Simulation summary

tetragonal calcium wolframate (CaWO4) (space group I4_1/amd, #141) by r2SCAN meta-GGA -> electron DOS mass m_de 1.2 m_e, electron effective density of states (Nc) at 300 K 3.2e+19 cm^-3, E_CB2 − E_CB1 0.59 eV, hole effective mass 5.9 m_e, hole DOS effective mass 7.6 m_e, effective density of states in the valence band at 300 K 5.2e+20 cm^-3
monoclinic Sn3Se2I2 (space group C2/m, #12) by r²SCAN+rVV10 -> electron DOS mass m_de 0.53 m_e, electron effective density of states (Nc) at 300 K 9.7e+18 cm^-3, E_CB2 − E_CB1 0.52 eV, hole effective mass 0.27 m_e, hole DOS effective mass 0.47 m_e, effective density of states in the valence band at 300 K 8.1e+18 cm^-3
cubic Cs2AgAmBr6 (space group Fm-3m, #225) by r²SCAN+rVV10 -> electron DOS mass m_de 4.5 m_e, electron effective density of states (Nc) at 300 K 2.4e+20 cm^-3, splitting between the lowest CB and the next like-spin CB 0.02 eV, hole effective mass 1.9 m_e, hole DOS effective mass 2.9 m_e, effective density of states in the valence band at 300 K 1.2e+20 cm^-3
hexagonal Ba2TeS (space group P6_3/mmc, #194) by r²SCAN+rVV10 -> electron DOS mass m_de 1.2 m_e, electron effective density of states (Nc) at 300 K 3.4e+19 cm^-3, E_CB2 − E_CB1 0.34 eV, hole effective mass 0.99 m_e, hole DOS effective mass 1.5 m_e, effective density of states in the valence band at 300 K 4.6e+19 cm^-3